Computed values

Cd₃Ga₃Si₂SbO₁₄ [P321, #150] / TASK / effective mass of electrons: 0.35 m_e
Al7N2P2As3 [Cm], on the lattice of Ga7N2P2As3 / HSE06 (remark: doubtful) / effective mass of electrons: 0.41 m_e
MnTiF₆ [Fm-3m, #225] / optB88-vdW (remark: doubtful) / effective mass of electrons: 2.54 m_e
SrGe₃Te₄ [Pm, #6] / r²SCAN (remark: doubtful) / effective mass of electrons: 0.27 m_e